DFT results

- amorphous InGaZnO₄, Zn atom (bonded to 4 O at 1.91 to 2.11 Å), undefected host, quenched structure no. 2: r2SCAN with semicore states (remark: such values missed their lab check; a learned potential made the glass) zinc-67 quadrupolar coupling C_Q -23.5 MHz